Computed values

formula & theory & remark & result \\
\hline
tetragonal Ba₂CaWO₆(110) with a fcc Al(100) overlayer & r2SCAN+rVV10 & this method failed a lab check: work of separation & work per unit area to separate the interface into two free surfaces 1.30 J/m^2 \\
cubic CeO₂(111) with an α-Mg₃Sb₂(0001) overlayer & r2SCAN+rVV10 & - & work per unit area to separate the interface into two free surfaces 1.17 J/m^2; closest atomic contact across the interface 1.97 Å; interface dipole barrier -1.05 eV \\
trigonal HfS₂(0001) with a GaSe(0001) [P6₃/mmc] overlayer & r2SCAN+rVV10 & - & work per unit area to separate the interface into two free surfaces 0.290 J/m^2; closest atomic contact across the interface 3.71 Å; interface dipole barrier -0.0321 eV \\
rhombohedral B₆P(0001) with a trigonal MgCl₂(0001) overlayer & r2SCAN+rVV10 & - & work per unit area to separate the interface into two free surfaces 0.222 J/m^2; closest atomic contact across the interface 3.31 Å; interface dipole barrier -0.270 eV \\